DFT results

Q: What does r²SCAN+SOC give for ScZrTiAl (P4/nmm)?
A: The formation energy is -0.25 eV/atom.

Q: What does LDA give for tetragonal PtY5Zn4 (P4/mmm) (remark: doubtful: it includes the strain energy of another functional's geometry)?
A: The formation energy is -0.45 eV/atom.